Calculations on CaAgBi [P-6m2] with GAM (remark: doubtful: it relaxed to a cell whose proportions differ from the given one's by over 8%) yield an energy of formation of -0.2 eV/atom. With r2SCAN, we obtain for NaGaCl3Br [Cm] (Cm ordered phase, 44% dissimilar pairs) an energy of formation of -1.6 eV/atom. Calculations on Cu10AlCo [P-62m] with r2SCAN yield an energy of formation of 0.0 eV/atom. Calculations on Pd4SnSb [P4mm] with SevenNet-l3i5 (machine-learned potential) yield an energy of formation of -0.5 eV/atom. With r2SCAN, we obtain for CeIrCoSi2 [I-4m2] an energy of formation of -0.9 eV/atom. Calculations on C22H25Br2NO2S2Sn [P-1] with rVV10 yield an energy of formation of -0.1 eV/atom. With HSE06, we obtain for Ag2B [P63/mmc] an energy of formation of 0.9 eV/atom. With SOGGA, we obtain for VMoO2 [R-3m] an energy of formation of -1.6 eV/atom. Calculations on Ba2AlSnP [P2_1/m] with PBEsol yield an energy of formation of -0.8 eV/atom. Calculations on Ba2Ca2SbBiSe [I4mm] with PET-MAD-S 1.6 (machine-learned potential) yield an energy of formation of -1.5 eV/atom. Calculations on Co3NiGa2 [P-3m1] with r2SCAN yield an energy of formation of -0.1 eV/atom. Calculations on ZnPt4Ni2Pd2 [Imm2] with HSE06 yield an energy of formation of -0.3 eV/atom.